Simulation summary

a-InGaZnO4 at a low density of 5.53 g/cm³, Ga atom (bonded to 5 O; 2.92 Å from the defect) at an O vacancy holding one H (charge +1; as H on metal; the missing O was bonded to 1 In and 2 Zn; nearest metals Zn at 1.5 Å, Zn at 1.6 Å, In at 2.5 Å, Ga at 2.9 Å and Zn at 3.4 Å) by HSE06 on r²SCAN geometries (remark: such values missed their lab check; a learned potential made the glass) -> ⁷¹Ga quadrupolar coupling constant C_Q 27.0 MHz